Calculations on TaWMo2 (Cmm2) with revPBE yield a density of states within about 0.2 eV of the Fermi level of 0.443 states/eV per atom and a mean Fermi velocity of 7.055 10⁵ m/s.

Calculations on YGa$_6$ (Pm-3m, #221) with LDA (remark: doubtful) yield a density of states within about 0.2 eV of the Fermi level of 0.578 states/eV per atom.